Simulation summary

With DFT (r2SCAN), we obtain for monoclinic Nb2SbO6 (#15) an orbital-resolved DOS at E_F for Nb 4d (eV⁻¹ per Nb atom) of 0.49, an orbital-resolved DOS at E_F for Sb 5s (eV⁻¹ per Sb atom) of 0.002, an orbital-resolved DOS at E_F for Sb 5p (eV⁻¹ per Sb atom) of 0.048 and an orbital-resolved DOS at E_F for O 2p (eV⁻¹ per O atom) of 0.026.
With DFT (r2SCAN), we obtain for Mg2NiIr3Ge4 (P-4m2) an orbital-resolved DOS at E_F for Ni 3d (eV⁻¹ per Ni atom) of 0.38, an orbital-resolved DOS at E_F for Ir 5d (eV⁻¹ per Ir atom) of 0.48, an orbital-resolved DOS at E_F for Ge 4s (eV⁻¹ per Ge atom) of 0.048 and an orbital-resolved DOS at E_F for Ge 4p (eV⁻¹ per Ge atom) of 0.37.
Calculations on monoclinic CoInNbS3 (#11) with DFT (r2SCAN) yield an orbital-resolved DOS at E_F for Co 3d (eV⁻¹ per Co atom) of 0.23, an orbital-resolved DOS at E_F for In 5s (eV⁻¹ per In atom) of 0.015, an orbital-resolved DOS at E_F for In 5p (eV⁻¹ per In atom) of 0.018, an orbital-resolved DOS at E_F for Nb 4d (eV⁻¹ per Nb atom) of 0.26 and an orbital-resolved DOS at E_F for S 3p (eV⁻¹ per S atom) of 0.040.
Calculations on Zr2TiAg2 (Cmmm) with DFT (r2SCAN) yield an orbital-resolved DOS at E_F for Zr 4d (eV⁻¹ per Zr atom) of 0.84, an orbital-resolved DOS at E_F for Ti 3d (eV⁻¹ per Ti atom) of 0.48 and an orbital-resolved DOS at E_F for Ag 4d (eV⁻¹ per Ag atom) of 0.021.